Calculated properties

LDA+U run on Cs4Fe2O5 (C2/c), Ge substituting for Fe, 1 in 8 (remark: not the ground state) finished: total magnetic moment per cell = 34 μ_B, maximum site-projected spin moment = 4.062 μ_B
HSE06 hybrid DFT run on HgGeS(11-20) surface (P3m1), 5.3 Å thick finished: calculated lowest direct bandgap = 1.806 eV
PET-OMat-S (machine-learned potential) run on CdHgZn2Te4 (Amm2), neutral tellurium vacancy (VTe) (next to 1 Cd, 1 Hg and 2 Zn), 32 atoms per supercell, pure elements as reference finished: formation enthalpy = 1.6 eV
PET-OMat-S (machine-learned potential) run on ZrTiSnS6 (P3m1), substitutional tantalum impurity at the titanium site (TaTi), substitution level 1/4 (remark: doubtful: it includes the strain energy of another functional's geometry) finished: substitution energy = 0.6 eV